clean TiN(100) versus amorphous SiO₂ with a surface OH density of 4.1 per nm², initial uptake of bis(cyclopentadienyl)ruthenium after the inhibitor aniline (100 Pa; a full layer wherever it stays), p_precursor = 10 Pa | transition-state theory on optB88-vdW//r2SCAN+rVV10 (no better than guessing on published processes) (remark: r2SCAN+rVV10 missed its lab check on sticking probabilities; first steps on ideal surfaces, not a film's selectivity; one patch of a glass that a learned potential made; the slab has a lower form; this approach missed its lab check on selectivity; uptake on TiN(100) may be too low) | log10 of the uptake rate ratio, TiN(100) versus SiO₂, 150 °C -26.0 | log10 of the uptake rate ratio, TiN(100) versus SiO₂, 250 °C -21.9 | log10 of the uptake rate ratio, TiN(100) versus SiO₂, 350 °C -19.0
HF adsorbed on zinc-blende ZnS(110), with one H2S for each top Zn, a third of them split into SH and H, not dissociated, surface concentration 0.82E14 cm-2 | r2SCAN+rVV10 (remark: the surface is metastable, as it has a lower form) | adsorbate net charge from Bader analysis -0.08 e | adsorption-induced vacuum level shift 0.14 eV
Te vacancy filled by SH in a freestanding 2H-MoTe₂ monolayer | rev-vdW-DF2 | ground-state charge for electron chemical potential at midgap 1 e
bare Mo(110), F atom (in F4Mo; bonded to Mo, and to Mo of the surface; one of 3 alike) of reacted MoF6 (split into F4Mo (on Mo) and 2 × F (on Mo)), coverage 0.89 per nm² | r2SCAN+rVV10 (remark: other products may be lower) | d_F-Mo 2.01 angstrom | fluorine–molybdenum bond distance to the surface 2.18 angstrom | height along the surface normal, measured from the adsorbate-free slab's topmost heavy atom 2.3 angstrom
pseudomorphic Zn on Nb(110) | r2SCAN+rVV10 (remark: this method missed its lab check on wetting) | incremental formation energy per atom of layer 1 vs. unstrained bulk metal (negative values indicate wetting) -0.48 eV | layer-resolved formation energy per atom, ML 2, relative to unstrained bulk metal 0.06 eV | layer-resolved formation energy per atom, ML 3, relative to unstrained bulk metal 0.07 eV | first-monolayer wetting energy per unit area relative to the bulk metal (negative = wetting) -1.01 J/m^2 | E_b(1 ML) = (E_slab + N E_atom − E_ML/slab)/N 2.17 eV | energy change per atom on swapping the first monolayer with the substrate's outermost layer 0.88 eV
reaction Rh(CH2CHCH2)(CO)2(g) → Rh(s) + 1/2 CH3CHCH2(g) + 1/2 CH2CCH2(g) + 2 CO(g) | RPBE//rev-vdW-DF2 (remark: this method missed its lab check, putting depositions too far uphill) | electronic energy of reaction 1.66 eV | Gibbs free energy of reaction at 200 °C and 1 bar partial pressure of each gas 0.17 eV | Gibbs free energy of reaction at 300 °C and 1 bar partial pressure of each gas -0.11 eV | Gibbs free energy of reaction at 400 °C and 1 bar partial pressure of each gas -0.39 eV
InGaZnO₄ (amorphous, 6.9 surface OH per nm²), C atom (bonded to 3 H and O) of intact adsorbed MeOH, surface concentration Γ = 0.86 nm⁻² | PBEsol ΔSCF on r2SCAN+rVV10 geometries (remark: its lab check passed, but had no case like this; one small patch, and a learned potential made the glass; the surface is metastable, as it has a lower form; at best metastable, as a reacted form is lower) | C 1s binding energy (referenced to the vacuum level of the adsorbate-free surface, calibrated to one measured line) 291.56 eV
reaction of adsorbed Si₂H₆ with adsorbed Cl to form adsorbed SiH₃SiH₂ and adsorbed HCl on the Si-terminated (10-12) facet of TaSi₂ | r2SCAN+rVV10//rev-vdW-DF2 (remark: the same calculation in rev-vdW-DF2 missed its lab check; an adsorbate has partly split; a lower path, on which other bonds change too, may exist) | activation energy relative to the separately adsorbed reactants 2.45 eV
B on P's site in free-standing monolayer phosphorene | HSE06 (remark: not checked against measurements) | formation energy when neutral (from α-B and black P) 0.77 eV | formation energy when neutral (with P from the monolayer itself and the rest from the elements) 0.78 eV
In-P bond oxidation by H₂O₂ + H₃O⁺ (aqueous, In(OH)₂(H₂O)-PH₂ cluster as a model for InP), 1 mol dm⁻³ preassociated etchant, 3 further water molecules treated explicitly, oxidation in more than one elementary step | ωB97M-V/SMD//B3LYP-D4 (remark: this method missed its lab check; no saddle was found, so a constrained structure stands in for it; includes the metal's uptake of water; the metal may hold too few waters) | free energy of the second transition state (formation of the In–O bond) relative to the isolated reactants at 25 °C -330.8 kJ mol⁻¹
H_i point defect near the interface of a-HfO₂ on a-InGa₃Zn₂O₈, 3.3 Å inside a-InGa₃Zn₂O₈ from interface 2, O coordination number 1 (q = +1) and 1 (q = -1) | TASK (remark: one site in one model; one charge is only metastable; includes a wider rearrangement of the stack; the H stays a proton, with its electrons on the stack's own atoms; not converged with the cell's size; a charge may be bound only by the small cell; its depth differs with its charge; the same calculation in HSE06 missed its lab check) | (+1/0) charge transition level above the a-InGa₃Zn₂O₈ VBM 3.99 eV
(NH₂ + H)/Si(100)-(2×1) with one pair on every dimer and all pairs oriented alike along the row, band of the antisymmetric Hf-Cl stretch of Cl bonded to Hf (mixed with the motion of the slab's own bonds; one mode per cell) at the reacting site after the step N-H* + HfCl4 → N-HfCl3* + HCl, simulation cell of 1.2 nm² | PBEsol (remark: not checked against measurements; the product may have lower forms; less sure, as it couples to atoms that were held; rough, from few k-points) | infrared band strength per cell, summed over the two in-plane axes 150 km/mol
gas-phase reaction e + NbI₃ → NbI₂ + I⁺ + 2e | CCSD(T)//ωB97X-D3(BJ) (remark: not checked against measurements; includes a large, rough spin-orbit shift) | thermochemical reaction threshold ΔE(0 K) 13.15 eV
bare TiN(100), (1-ethyl-1,4-cyclohexadiene)(ethylbenzene)ruthenium adsorbed on a full inhibitor layer of trimethoxy(propyl)silane (bound by Si(nPr)(OMe)3 → SiC5H13O2* + CH3O*; 1.7 per nm²), 1.78 nm² cell, gas at 10 Pa | transition-state theory on rev-vdW-DF2//r2SCAN+rVV10 (remark: not checked against measurements; its electronic state is in doubt; with estimated vibrations) | log10 of the equilibrium fractional coverage by the intact molecule at 250 °C, ignoring reactions -10.3
gas-phase reaction Zn(vinyl)Cl → ZnHCl + C2H2 | ωB97M-V//PBE0-D3(BJ) (remark: not checked against measurements) | Δ‡H at 298 K (one step) 255.6 kJ mol⁻¹ | Gibbs free energy of activation at 298 K and 1 bar (one step) 256 kJ mol⁻¹ | Gibbs free energy of activation at 500 K and 1 bar (one step) 255 kJ mol⁻¹ | Gibbs free energy of activation at 700 K and 1 bar (one step) 254 kJ mol⁻¹
substitutional As on the Rh site 0.5 Å below the Si-terminated (011) surface of MnP-type RhSi, shortest axis b, longest axis c, arsenic relaxes out of the lattice site | rev-vdW-DF2 (remark: metastable, as the impurity lies lower away from the site) | h_As above the clean-surface top atomic plane 0.87 angstrom | As offset from the lattice site 1.63 angstrom | As–Si nearest-neighbour distance 2.43 angstrom | As–Rh nearest-neighbour distance 2.51 angstrom | partial charge on As from Bader analysis -0.34 e | maximum host-atom displacement Δr_max 0.91 angstrom
COS adsorbed on hydroxylated monoclinic HfO2(-111), with 2.3 terminal OH and 2.3 bridging OH per nm², coverage 0.76 per nm², intact | r2SCAN+rVV10 (remark: at best metastable, as a reacted form is lower in r2SCAN+rVV10) | surface deformation energy 0.98 eV | deformation energy of the adsorbate 1.91 eV | interaction energy between the distorted adsorbate and distorted surface -3.66 eV | nonlocal dispersion contribution to the adsorption energy -0.32 eV | change in zero-point vibrational energy on adsorption 0.06 eV | highest-frequency harmonic mode of the adsorbate 1523 cm-1
gaseous SiF3Cl, name: chlorotrifluorosilane | binary-encounter-Bethe (BEB) theory on Hartree-Fock orbitals with an ωB97M-V threshold | peak electron-impact total ionization cross section (TICS) 7.43 Å²
a-In–Ga–Zn–O with cation ratio In:Ga:Zn = 1:3:6, O atom (bonded to 3 Ga and 1 Zn at 1.83 to 2.11 Å), sample 2, generated by quenching, no defect introduced | HSE06 on r2SCAN geometries (remark: such values missed their lab check; a learned potential made the glass) | ¹⁷O quadrupole coupling C_Q (eQV_zz/h) 2.90 MHz
wurtzite ZnO alloyed with Mg at 25% of cation sites, with Mg filling contiguous (0001) planes in turn, relaxed lattice, Zn₃₆Mg₁₂O₄₈ simulation cell | r2SCAN (remark: not checked against measurements) | v_L along c at constant D 6.75 km s⁻¹
gaseous cyclo[CH2CH2CH2CH2CH2] | PBE0-D3(BJ) | bond length d(C–H) 1.09 angstrom | nearest-neighbour C–C distance 1.520 angstrom | maximum C-C bond length 1.54 angstrom
alpha-quartz SiO₂ (P3₂21, No. 154), pair made of gallium at the silicon position and phosphorus at the silicon position (Ga_Si–P_Si), charge -1, spin 1/2, about C1 symmetry, nucleus: P with 4 O at 1.54 to 1.70 Å, part of the defect and with the most spin | HSE06 (remark: this charge is never the stable one; the isotropic part lacks core polarization) | ³¹P principal hyperfine coupling constant (smallest in magnitude) 2989 MHz | intermediate-magnitude principal value of the ³¹P hyperfine tensor 3026 MHz | ³¹P principal hyperfine coupling constant (largest in magnitude) 3428 MHz
t-phase Hf₀.₅Zr₀.₅O₂ (space group P42/nmc) with 9.38 cation% Ce, stress-free, Zr₁₅Hf₁₄Ce₃O₆₄ SQS supercell, one configuration | LDA | min(a_pc, b_pc, c_pc) 5.049 angstrom | pseudocubic lattice parameter b_pc, with a_pc ≤ b_pc ≤ c_pc 5.065 angstrom | largest pseudocubic lattice parameter 5.115 angstrom
Σ35 (513)[11-2] symmetric tilt grain boundary in fcc Ag | RPBE (remark: the same calculation in r2SCAN missed its lab check) | GBE (grain boundary energy) 0.358 J/m^2